Computed values

## gallium nitride (GaN), Mn incorporated on the Ga sublattice, charge +2, spin 1, about C3v symmetry
PBEsol on HSE06 geometries results
total spin population on the Ga atoms: 0.13 electrons
total spin population on the Mn atoms: 1.78 electrons
total spin population on the N atoms: 0.09 electrons

## IGZO (InGaZnO4) (P2/m), defect pair of a Zn-on-Ga antisite defect and N incorporated on the O sublattice, Ga and Zn ordered in rows, charge +3, spin 1/2, on the O site with 1 Ga and 3 In at a mean 2.15 Å, about C1 symmetry
r2SCAN on HSE06 geometries results
total spin population on the Ga atoms: 0.00 electrons
total spin population on the In atoms: 0.02 electrons
total spin population on the N atoms: 0.61 electrons
total spin population on the O atoms: 0.35 electrons
total spin population on the Zn atoms: 0.02 electrons